Computed values

With DFT (PBEsol), we obtain for PtNiGeSi (Pm, monoclinic) (under biaxial strain of +1% in the (100) plane) a first-shell Pt bond distance (max.) of 2.903 Å and a strain component in the direction normal to (100) of -0.934 %.

Calculations on HfPtSe₄ (P2/m, monoclinic) (under biaxial strain of -3.6% in the (100) plane) with PBE+D3(BJ) yield a first-shell Pt bond distance (max.) of 2.584 Å and a strain component in the direction normal to (100) of 3.379 %.